Calculated properties

hybrid DFT (HSE06) predicts that a 2D sheet of MoSeTe₃V [No. 12] (4 layers) has a computed Eg of 0.00 eV. DFT (r2SCAN) gives a (112̄0) slab of Mg₂Se₂Te₃Zn₃ [No. 160] (6.4 Å film) a computed Eg of 2.34 eV. HSEsol predicts that a (100) slab of intermetallic PtNi₃ [No. 139] (7.2 Å film) has a computed Eg of 0.00 eV. optPBE-vdW predicts that a (010) slab of intermetallic Ti₂Pd₃ [No. 63] (9.4 Å film) has a computed Eg of 0.00 eV. HSE03 gives a (100) slab of intermetallic CoNi₃Cu₂ [No. 31] (6.2 Å film) a computed Eg of 0.00 eV. DFT (r2SCAN) predicts that honeycomb layered Co₂Na₃O₆Sb (remark: doubtful: the gap is so narrow that the bands may be crossed or inverted) has a computed Eg of 0.10 eV. DFT-LDA gives BeHg₈MgS₄Se₆ [No. 5] a computed Eg of 0.00 eV. GW (G₀W₀@r²SCAN) predicts that Bi₃O₆Sb [No. 7] has a computed Eg of 2.77 eV.